Computed values

amorphous indium gallium zinc oxide with an atomic ratio of In:Ga:Zn = 1:1:2, Zn atom (neighbours O at 1.85, 1.90 and 1.92 Å; nearest metal Zn at 2.72 Å; 1.73 Å from the defect) at an O vacancy (charge +2; the missing O was bonded to 2 In and 2 Zn; nearest metals Zn at 1.7 Å, In at 2.6 Å, Ga at 3.0 Å, Zn at 3.1 Å and Zn at 3.2 Å)
functional: HSE06 ΔSCF on r²SCAN geometries
remark: not checked against measurements; a learned potential made the glass; includes a lasting rearrangement of the glass; without the cell's charged background, about 0.2 eV higher per unit of positive charge
Zn 2p chemical shift in binding energy, referenced to the average of all Zn sites in the defect-free film: 0.97 eV

B-doped wurtzite Al0.67Sc0.33N with B on 8.33% of cation sites, (0001) film, ε_xx = ε_yy = 0%, single SQS cell (Al28Sc16B4N48), single ferroelectric domain
functional: LDA
remark: not checked against measurements
e33: 2.58 C/m2
e31: -0.91 C/m2
e15: -0.26 C/m2
substrate-clamped piezoelectric coefficient (e31,f): -2.82 C/m2

the reaction Ir(acac)* → Ir(CH3C(O)CC(CH3)O)* + H* on Ir(111), acac: acetylacetonate
functional: rev-vdW-DF2
C-H separation at the saddle point for the dissociating bond: 1.50 Å
magnitude of the imaginary frequency at the transition state in the rigid-slab approximation: 804 cm⁻¹
transition-state net Bader charge of the adsorbate: -0.28 e
zero-point energy correction to the forward activation energy: -0.15 eV

O vacancy with added 2 H near the interface of HfO2/SiO2 on Si0.75Ge0.25(001) strained to Si, on the amorphous SiO2 side, 0.1 Å from interface 1 between SiO2 and the top (001) face of Si0.75Ge0.25
functional: HISS
remark: one site in one model; a metastable level in HSE06; the passivant doesn't stay bonded at the defect; its depth differs with its charge; the same calculation in HSE06 missed its lab check
E_t − E_v (+2/+1), Si0.75Ge0.25: 0.03 eV

the aqueous cleavage of the Ge-O bond of GeF3-OSiH3 (a cluster model of SiGe's oxide) by HF2⁻, 3 further explicit waters, etchant at 1 mol/L, an alternative to the lowest path found, associative path
functional: LC-ωPBE-D3(BJ)/SMD//B3LYP-D4
remark: this method missed its lab check; rough, as a constrained structure stands in for a saddle
Gibbs energy of activation at 25 °C taken as the largest increase from the reactants or any preceding minimum: 44.7 kJ/mol

clean Mo(110) vs. amorphous TiO2 with 4.1 OH/nm², initial uptake of tetrakis(dimethylamido)molybdenum with no inhibitor, precursor gas at 10 Pa
functional: transition-state theory on optB88-vdW//r²SCAN+rVV10 (no better than guessing on published processes)
remark: r2SCAN+rVV10 missed its lab check on sticking probabilities; first steps on ideal surfaces, not a film's selectivity; one patch of a glass that a learned potential made; this approach missed its lab check on selectivity; uptake on Mo(110) may be too high; uptake on TiO2 may be too high
log10(R_Mo(110)/R_TiO2) for uptake at 150 °C: 0.0
log10(R_Mo(110)/R_TiO2) for uptake at 250 °C: 0.0
log10(R_Mo(110)/R_TiO2) for uptake at 350 °C: 0.0

bare TiN(100) versus amorphous SiO2 with 4.1 OH per nm², initial uptake of RuO4 after the inhibitor butyl(dimethylamino)dimethylsilane (100 Pa; a full layer wherever it stays), precursor at 10 Pa
functional: transition-state theory on optB88-vdW//r²SCAN+rVV10 (no better than guessing on published processes)
remark: r2SCAN+rVV10 missed its lab check on sticking probabilities; first steps on ideal surfaces, not a film's selectivity; one patch of a glass that a learned potential made; the limits are for a further step that takes 1 s or no time; the slab has a lower form; this approach missed its lab check on selectivity; uptake on SiO2 may be too high; uptake on TiN(100) may be too high
lower bound of log10 of the TiN(100)-to-SiO2 uptake-rate ratio at 350 °C: 5.9
upper limit of lg(R_TiN(100)/R_SiO2) at T = 350 °C: 8.7

aqueous cleavage of the Si-O bond of Si(OH)3-OH by HO2⁻ (keeping its O-O bond), 3 extra explicit H2O, [etchant] = 1 M, associative pathway
functional: ωB97M-V/SMD//B3LYP-D4
remark: this method missed its lab check
Gibbs energy of activation at 25 °C taken as the largest increase from the reactants or any preceding minimum: 59.3 kJ/mol
log10 of the pseudo-first-order Eyring rate constant per bond in s⁻¹ at 25 °C and 1 mol/L etchant: 2.4
log10 of the bimolecular Eyring rate constant per bond (L mol⁻¹ s⁻¹, 25 °C, dilute limit): 4.0

interstitial H in amorphous In-Ga-Zn oxide (In:Ga:Zn = 2:1:1), 171-atom sample no. 3
functional: HISS + transition-state theory with r²SCAN prefactors
remark: a learned potential made the glass; the activation energy is too high, to judge by measurements; the highest saddle's energy is only estimated
log₁₀ D_q (cm² s⁻¹), q = +1, at 100 °C: -21.8
log₁₀ D_q (cm² s⁻¹), q = +1, at 200 °C: -17.1
log₁₀ D_q (cm² s⁻¹), q = +1, at 300 °C: -14.1
log₁₀ D_q (cm² s⁻¹), q = +1, at 400 °C: -12.0

fluorinated monoclinic ZrO2(-111), with 18.0 F per nm², reaction Zr(OCH3)3* + F* → Zr vacancy + ZrF(OCH3)3(g) at a top Zr atom (originally bonded to already come out onto the surface, 6.4 Å from its site, and has 6 F), in a rebuilt form of the surface, 1.33 nm² cell
functional: r²SCAN+rVV10
remark: not checked against measurements; includes a rearrangement of the surface; the surface has many rebuilt forms, and lower ones may exist; the surface is metastable, as it has a lower form
etch product desorption energy: 3.63 eV

surface step Ti(CH3NCH2)(ads) → Ti(ads) + CH3NCH2(ads) on TiN(100) with mixed N/Ti termination
functional: harmonic transition-state theory on r²SCAN+rVV10//rev-vdW-DF2
remark: the same calculation in rev-vdW-DF2 missed its lab check on barriers
log10 of the forward rate coefficient in s⁻¹ at 200 °C: -7.0
log10 of the forward rate coefficient in s⁻¹ at 300 °C: -3.6
log10 of the forward rate coefficient in s⁻¹ at 400 °C: -1.2
log₁₀(k_−1/s⁻¹), reverse step, per site with θ = 1 for each reacting adsorbate, T = 300 °C: 12.6

(011) twin boundary in MnP-type NiSi with interstitial oxygen, 1.51 solutes per nm² of boundary
functional: r²SCAN
remark: not checked against measurements
lowest segregation energy relative to the same kind of site in bulk NiSi (negative if bound): -0.36 eV

amorphous SiO2, reaction Si-O + HCl → Si-Cl + H-O of one molecule with one Si-O bond, at one 1.62 Å bond picked for a low transition state, with the attacked Si bonded to 4 O, and the leaving O to 2 Si at an angle of 128° to the bond
functional: r²SCAN+rVV10
remark: this method missed its lab check on reaction energies; a learned potential made the glass
energy of reaction from the separated gas molecule and glass, negative when energetically favored: 0.57 eV

AsNb (I41md), freestanding 0.69 nm thick membrane with (100) surface orientation, made, 4-layer slab
functional: PBEsol on rescaled r²SCAN geometries
remark: not checked against measurements
E − E_bulk per atom at 0 K: 0.770 eV per atom
energy relative to bulk, normalised to the nominal surface area (T = 0 K): 2.45 J/m²

GeS2 glass, one H2 molecule, guest stationary in the most stable position of one cell, its centre 3.38 Å from the nearest atom of the empty glass, nearest guest–host pair H–S at 3.24 Å
functional: r²SCAN+rVV10
remark: a learned potential made the glass
highest harmonic frequency from the guest-only partial Hessian: 4350 cm⁻¹
harmonic vibrational frequency of the guest's 2nd highest mode with the glass atoms frozen: 230 cm⁻¹

B4 OZn, oxygen divacancy, charge +1, spin 1/2, about C1 symmetry, nucleus: O with 4 Zn at 1.93 to 2.01 Å, 3.22 Å from the atom with the most spin
functional: DD-PBE0 on HSE06 geometries
remark: this charge is never the stable one
¹⁷O hyperfine coupling (A_xx + A_yy + A_zz)/3: -20.3 MHz
A_dip(¹⁷O) (A∥ = A_iso + 2A_dip): -4.26 MHz
¹⁷O C_Q: -0.81 MHz
net spin within the atom's Voronoi cell: 0.028 electrons

aqueous Ge-Si scission with OH⁻ as the etching species (GeH(SiH3)2-SiH3 cluster for SiGe), 3 additional explicit water molecules, 1 M etchant, direct pathway without adduct formation
functional: ωB97M-V/SMD//B3LYP-D4
remark: this method missed its lab check
Gibbs free energy of the reactant complex relative to the separated reactants at 25 °C: 30.9 kJ/mol
relative Gibbs energy ΔG of the intermediate (bond cleaved, incoming group bound to the central atom, 25 °C, separated reactants as zero): 112.6 kJ/mol
Gibbs free energy of the second transition state (H transfer) relative to the separated reactants at 25 °C: 127.3 kJ/mol
Gibbs free energy change from the separated reactants to the product complex at 25 °C: 35.6 kJ/mol

amorphous SiOCN with 11% H (modelled as Si40O40N18C10H14), reaction Si-N + HCl → Si-Cl + H-N of one molecule with one Si-N bond, at one 1.81 Å bond picked as typical, with the attacked Si bonded to 2 O and 2 N, and the leaving N to 3 Si at angles of 106° and 127° to the bond
functional: r²SCAN+rVV10
remark: the glass is a bond-switching model; rough, as the saddle's unstable mode wasn't resolved
ZPE correction to the barrier measured from the separated reactants (free gas and empty glass): 0.12 eV

gas-phase protolysis Cu(hfac)(vtms) + HCl → Cu(vtms)Cl + Hhfac, Hhfac: hexafluoroacetylacetone (enol), hfac: hexafluoroacetylacetonate, vtms: vinyltrimethylsilane, SiC5H12
functional: PBE0-D3(BJ)//ωB97X-D3(BJ)
remark: the same calculation in ωB97M-V missed its lab check on transition metals' reaction enthalpies
enthalpy of reaction at 298 K: 13.9 kJ/mol

parallel-aligned BN homobilayer undergoing in-plane interlayer translation from Ab Bc to Ab Ca registry, anion sites in capitals, lowest plane first, at a biaxial strain of -2%
functional: r²SCAN+rVV10
remark: not checked against measurements
shear DW energy (FK model): 0.742 eV/nm
energy per unit length of a tensile strain soliton (FK model): 1.224 eV/nm
tensile DW width (FK model): 11.60 nm

wurtzite GaN, strontium substituting for gallium, global-minimum configuration found for each charge state
functional: HSE
remark: not checked against measurements
(0/-1) charge transition level above the VBM at -1.5% hydrostatic volume change: 0.786 eV
(0/-1) charge transition level above the VBM at +1.5% hydrostatic volume change: 0.778 eV
defect level E(0/-1) − E_v, (001) biaxial strain of -2%: 0.728 eV
defect level E(0/-1) − E_v, (001) biaxial strain of +2%: 0.680 eV
(0/-1) charge transition level above the VBM at -1% strain under uniaxial stress along [100], most favorable defect orientation: 0.747 eV
(0/-1) charge transition level above the VBM at +1% strain under uniaxial stress along [100], most favorable defect orientation: 0.759 eV

fragmentation of surface-bound Mo((CH3)3CN)2 into the adsorbates Mo((CH3)3CN) and (CH3)3CN on the molybdenum (111) face
functional: r²SCAN+rVV10//rev-vdW-DF2
remark: the same calculation in rev-vdW-DF2 missed its lab check
energy barrier for the surface reaction from the adsorbed initial state: 1.34 eV

A-type La2O3, silicon substituting for lanthanum
functional: r²SCAN with HSE06 band edges
remark: r2SCAN misplaces the host's 4f levels; a charge may not be stable; the host's gap may be too narrow; this method missed its lab check
(+1/−1) transition level above the valence band: 4.62 eV
(+1/−1) transition level below the conduction band: 0.66 eV

isolated Zn⁰–Tl⁰ atom pair, lowest electronic state found, relative to the separated-atom limit
functional: scalar-relativistic LDA
remark: not checked against measurements; lacks spin-orbit coupling, which matters here
interaction energy ΔE_int at 1.1 Å: 127.6 eV
interaction energy ΔE_int at 1.2 Å: 80.99 eV
interaction energy ΔE_int at 1.3 Å: 51.88 eV
interaction energy ΔE_int at 1.4 Å: 33.30 eV
interaction energy ΔE_int at 1.5 Å: 21.31 eV
interaction energy ΔE_int at 1.6 Å: 13.57 eV

polar dissociation of an isolated ZrCl2(NH2)2 molecule to ZrCl2(NH2)⁺ and NH2⁻ by electron impact
functional: CCSD(T)//ωB97X-D3(BJ)
remark: not checked against measurements
thermodynamic threshold (T = 0 K): 10.69 eV

intermediate of the gas-phase reaction Hf(CH3O)(MeCp)2(CH3) + cyclo[OSiH2OSiH2] → Hf(OSiH2OSiH2OCH3)(MeCp)2(CH3), singlet, with both the old and the new bonds; second reactant: a molecular model of a siloxane ring of two Si; surface modeled: silica
functional: ωB97M-V//ωB97X-D3(BJ)
remark: not checked against measurements
enthalpy relative to the separated reactants at 298 K: -98.9 kJ/mol

O substituting for one Si atom at a depth of 1.9 Å in Si-terminated TaSi2(10-12), O moves off-site on relaxation
functional: r²SCAN+rVV10 on rescaled rev-vdW-DF2 geometries
remark: the same calculation in rev-vdW-DF2 missed its lab check on pure metals
E_f(O_Si) referenced to H2O(g) − H2(g) and solid Si: 1.48 eV
solute segregation energy (zero at the corresponding site 4.2 Å deep, negative where this site is more stable): -1.22 eV

gas-phase reaction between SiH2Cl2 and SiH3 yielding SiH2Cl and SiH3Cl by abstraction
functional: transition-state theory with Eckart tunneling on PBE0-D3(BJ)//ωB97X-D3(BJ)
log10(k_∞/cm³ molecule⁻¹ s⁻¹) at 100 °C: -21.5
log10(k_∞/cm³ molecule⁻¹ s⁻¹) at 200 °C: -19.7
log10(k_∞/cm³ molecule⁻¹ s⁻¹) at 300 °C: -18.5
log10(k_∞/cm³ molecule⁻¹ s⁻¹) at 400 °C: -17.7

gaseous Ta(OMe)3⁺, doublet, cation of: trimethoxotantalum
functional: ωB97X-D3(BJ)
center–ligand internuclear distance R(Ta–O): 1.827 Å
angle between two Ta–O bonds: 120 deg

CoSi-on-CoSi(100) thermal ALD (Co/Si-terminated starting surface, Co(CO)3(NO) pulse then SiH2I2 pulse), doses: 10 Pa for 2 s then 100 Pa for 10 s, with 5 s purges
functional: a mean-field microkinetic model on optB88-vdW//rev-vdW-DF2 (worse than guessing on published processes)
remark: this model missed its lab check; growth from the precursor alone may be false; the model has no sink for the precursor's carbon, so any that stays limits growth; some by-products' volatility is assumed; saturation is unsure, as dense layers rebuild the surface; no growth of CoSi, with solid Si3N4 favoured; that may be false, as this functional puts deposition too far uphill; the precursor alone deposits more if its residues can form a compound; not yet steady
net Co GPC at 200 °C: 0.15 atoms/nm²
net Si GPC at 200 °C: 0.29 atoms/nm²

fluorinated (-111) surface of monoclinic ZrO2 with 18.0 F atoms per nm², reaction Zr* + F* + HCl(g) → ZrCl* + HF(g) at a top Zr atom (originally bonded to already come out onto the surface, 6.4 Å from its site, and has 6 F), after surface restructuring, in a cell of 1.33 nm²
functional: RPBE//r²SCAN+rVV10
remark: not checked against measurements; the surface has many rebuilt forms, and lower ones may exist; the surface is metastable, as it has a lower form
reaction energy ΔE for taking up the ligand: 0.33 eV

Ti(ads) on the FeB-type TiSi(001) surface (Si/Ti termination), lowest-energy termination, no surface reconstruction
functional: PBEsol + transition-state theory with r²SCAN vibrations
remark: the same calculation in r2SCAN missed its lab check on pure metals' adatoms; its lowest form is Ti on Si's site plus Si adatom; uses lower magnetic states in which it wasn't relaxed; this ideal face wouldn't be stable in equilibrium
log10 of the defect diffusion coefficient along [010] in cm²/s at 300 °C: -7.3
log₁₀ δD (surface mass transport, cm³/s, 100 °C, along [010], stoichiometric): -38.2
log₁₀ δD (surface mass transport, cm³/s, 300 °C, along [010], stoichiometric): -28.5
log₁₀ δD (surface mass transport, cm³/s, 400 °C, along [010], stoichiometric): -25.8